Computed values

Q: What does HSE06 give for RbPbSnTe₂Cl [No. 31]?
A: The net magnetic moment μ is 0.00 μB per atom.

Task: estimate the rev-vdW-DF2 result for Sc2NCl2 [R-3m].
Answer: net magnetic moment μ 0.00 μB per atom

Task: estimate the r²SCAN result for SmCo₂B₂ [No. 139] (remark: 4f moments left out).
Answer: net magnetic moment μ 0.00 μB per atom

Task: estimate the LDA result for RhVO₄ (rhodium orthovanadate) [No. 62].
Answer: net magnetic moment μ 0.00 μB per atom

Task: estimate the r²SCAN result for BaAlSi [P-6m2].
Answer: net magnetic moment μ 0.00 μB per atom

Task: estimate the r²SCAN result for L21 Ru₂ZrSn.
Answer: net magnetic moment μ 0.00 μB per atom

Task: estimate the GGA-PBEsol result for Nd₄CdS₅F₄ [No. 129] (remark: 4f moments left out).
Answer: net magnetic moment μ 0.00 μB per atom

Q: What does r²SCAN+rVV10 give for TlAsS₃ [No. 71]?
A: The net magnetic moment μ is 0.00 μB per atom.